Simulation summary

Crystal & Case & Theory & Recoil atom displacement after 92.72 fs [Å] & Recoil atom displacement after 141.89 fs [Å] & Recoil atom displacement after 209.39 fs [Å] & Recoil atom displacement after 314.12 fs [Å] & Recoil atom displacement after 469.79 fs [Å] & Recoil atom displacement after 709.79 fs [Å] \\
\hline
WSe$_2$ (tungsten diselenide) & W primary knock-on atom (PKA), 2H, PKA with 6 Se neighbours, 150 atoms, T = 0 K, r2SCAN+rVV10 lattice, ≈3° from one bond vector, heading into that neighbour, 3° from the closest bond vector, θ$_c$ = 131°, passing 0.1 Å from the Se atom 2.5 Å ahead, one run with E$_{PKA}$ = 17.2 eV & r2SCAN molecular dynamics & 1.52 & 1.64 & 1.34 & 0.33 & 0.59 & 0.22 \\